Calculated properties

Within r2SCAN, the (11-20) surface of Re3N (P-6m2) (8.4 Å film) is found to have a density of states within about 0.2 eV of the Fermi energy of 0.573 states/eV per atom. Within r2SCAN, neutral V_Zr in tetragonal zirconium oxide (ZrO₂) (P4₂/nmc) (24 atoms per supercell) is found to have a net μ_spin per cell of 4 Bohr magnetons and a maximum spin magnetic moment on a single atom of 0.681 Bohr magnetons. orthorhombic Ta₂WMo₂ (Fmmm) was studied in PBEsol, where its lattice parameter a equals 3.185 Å, its unit cell dimension b equals 4.556 Å, its lattice constant c equals 22.37 Å, its ρ_calc equals 15.10 g cm⁻³, its mean nearest-neighbor separation equals 2.724 Å and its minimum distance between any two atoms equals 2.667 Å. Within LDA, S_Cl in matlockite PbFCl (1/8 substitution) is found to have a net μ_spin per cell of 1 Bohr magnetons and a maximum spin magnetic moment on a single atom of 0.843 Bohr magnetons.